* ZrAl (No. 63), off-stoichiometric, +0.2 at.% Zr: r2SCAN + transition-state theory with r2SCAN vibrations (remark: this method missed its lab check on diffusion in compounds; a lower path may exist) Arrhenius activation energy of the b-axis net-transport diffusion coefficient (not the tracer one) of Zr at 300 °C 3.55 eV, base-10 logarithm of the net-transport diffusion coefficient of zirconium along [010], as distinct from its tracer value, in cm²/s at 100 °C -52.1, base-10 logarithm of the net-transport diffusion coefficient of zirconium along [010], as distinct from its tracer value, in cm²/s at 300 °C -35.3, base-10 logarithm of the net-transport diffusion coefficient of zirconium along [010], as distinct from its tracer value, in cm²/s at 400 °C -30.7, D0 of Zr for net transport (not tracer), ∥ b 8e-05 cm²/s, activation volume of the non-tracer, net-transport diffusivity of Zr in the [010] direction 0.48 atomic volumes
* Zr2Si (dizirconium silicide) (No. 140), exactly stoichiometric: PBEsol + transition-state theory with r2SCAN vibrations (remark: the same calculation in r2SCAN missed its lab check on diffusion in compounds; a lower path may exist) activation energy for net-transport (non-tracer) diffusion of Zr along the c axis at 300 °C 5.52 eV, log10 of the mass-transport (non-tracer) diffusion coefficient of Zr along the c axis in cm²/s at 100 °C -74.8, log10 of the mass-transport (non-tracer) diffusion coefficient of Zr along the c axis in cm²/s at 300 °C -48.8, log10 of the mass-transport (non-tracer) diffusion coefficient of Zr along the c axis in cm²/s at 400 °C -41.6
* Al3Zr (Pm-3m), stoichiometric crystal: PBEsol + transition-state theory with r2SCAN vibrations (remark: the same calculation in r2SCAN missed its lab check on diffusion in compounds; a lower path may exist) Arrhenius activation energy of the Zr net-transport diffusion coefficient (not the tracer one) at 300 °C 2.55 eV, base-10 logarithm of the net-transport diffusion coefficient of zirconium, as distinct from its tracer value, in cm²/s at 100 °C -36.6, base-10 logarithm of the net-transport diffusion coefficient of zirconium, as distinct from its tracer value, in cm²/s at 300 °C -24.4, base-10 logarithm of the net-transport diffusion coefficient of zirconium, as distinct from its tracer value, in cm²/s at 400 °C -21.1
* Zr3Al (Pm-3m), stoichiometric crystal: PBEsol + transition-state theory with r2SCAN vibrations (remark: the same calculation in r2SCAN missed its lab check on diffusion in compounds; leaves out a mechanism that could be faster; a lower path may exist) Arrhenius activation energy of the Zr net-transport diffusion coefficient (not the tracer one) at 300 °C 3.19 eV, base-10 logarithm of the net-transport diffusion coefficient of zirconium, as distinct from its tracer value, in cm²/s at 100 °C -43.6, base-10 logarithm of the net-transport diffusion coefficient of zirconium, as distinct from its tracer value, in cm²/s at 300 °C -28.6, base-10 logarithm of the net-transport diffusion coefficient of zirconium, as distinct from its tracer value, in cm²/s at 400 °C -24.4
* ZrSi (zirconium monosilicide) (No. 63), exactly stoichiometric: RPBE + transition-state theory with r2SCAN vibrations (remark: the same calculation in r2SCAN missed its lab check on diffusion in compounds; a lower path may exist) -d ln D/d(1/kBT) at 300 °C, D being the net-transport (not tracer) diffusivity of Zr along a 5.27 eV, log₁₀(Da / cm² s⁻¹) for net Zr transport at 100 °C (non-tracer) -71.4, log₁₀(Da / cm² s⁻¹) for net Zr transport at 300 °C (non-tracer) -46.5, log₁₀(Da / cm² s⁻¹) for net Zr transport at 400 °C (non-tracer) -39.6
* Zr4Al3 (No. 191), exactly stoichiometric: PBEsol + transition-state theory with r2SCAN vibrations (remark: the same calculation in r2SCAN missed its lab check on diffusion in compounds; leaves out a mechanism that could be faster; a lower path may exist) Arrhenius activation energy of the basal-plane mass-transport diffusion coefficient of Zr (not the tracer coefficient) at 300 °C 4.56 eV, lg(D⊥c/(cm²/s)) of Zr, net-transport non-tracer diffusivity, T = 100 °C -61.9, lg(D⊥c/(cm²/s)) of Zr, net-transport non-tracer diffusivity, T = 300 °C -40.4, lg(D⊥c/(cm²/s)) of Zr, net-transport non-tracer diffusivity, T = 400 °C -34.4
* ZrSi2 (Cmcm), 0.2 at.% excess Zr: RPBE + transition-state theory with r2SCAN vibrations (remark: the same calculation in r2SCAN missed its lab check on diffusion in compounds; a lower path may exist) Arrhenius activation energy of the b-axis net-transport diffusion coefficient (not the tracer one) of Zr at 300 °C 2.21 eV, base-10 logarithm of the net-transport diffusion coefficient of zirconium along [010], as distinct from its tracer value, in cm²/s at 100 °C -38.4, base-10 logarithm of the net-transport diffusion coefficient of zirconium along [010], as distinct from its tracer value, in cm²/s at 300 °C -27.9, base-10 logarithm of the net-transport diffusion coefficient of zirconium along [010], as distinct from its tracer value, in cm²/s at 400 °C -25.0